| formula | case | method | remark | change in work function on coating (the step in the vacuum level, with no band bending) [eV] |
|---|---|---|---|---|
| bare AlN(10-10) | ordered monolayer of the phosphonic acid C10H6F17O3P (R-PO(OH)2 → RPO3H* + H*, R = 1H,1H,2H,2H-perfluorodecyl, H* on a surface anion), 2.59 molecules per nm², 2 per cell | rev-vdW-DF2 | this kind of calculation missed its lab check; such changes were mostly too negative; protons moved, so the layer isn't quite the equation's product | 2.19 |